Simulation summary

Zn2P2Se6 (zinc phosphorus triselenide) (space group #12) by r2SCAN+rVV10 → magnetic moment per atom 0.00 μ_B/atom
Li3FeF6 (space group R-3) by HSE06 → calculated smallest direct band-gap energy Eg,dir 5.44 eV, density 3.11 g/cc
cubic potassium metatantalate by r2SCAN+rVV10 → lowest optic-mode frequency ω_opt,min 52 cm-1, highest zone-centre phonon wavenumber with the longitudinal-optical (LO) correction 810 cm-1
YAl2 (yttrium dialuminide) (space group #194) by r²SCAN → flat-surface solar absorptance 41 %, Q_LSP (−ε′/ε″) at 250 nm 0.81, power reflection coefficient at 250 nm 61 %, reflectance difference between polarizations at 250 nm 2 points
BaPtTe2 (space group #63) by optB86b-vdW → volume 33.0 Å³/atom
La4Pt3 (space group R-3c), no spin by r²SCAN → density 9.70 g/cc, energy of cohesion 5.81 eV per atom, DOS at EF 0.82 per eV per atom
FrBaP (space group #129) by r2SCAN+rVV10 → density 5.11 g/cc, energy above the lowest-energy combination of other phases 36 meV/atom
Li2Ti3Ag4Cd (space group #123), (001) surface, terminated at a different atomic plane by r²SCAN → surface energy γ 0.88 J m-2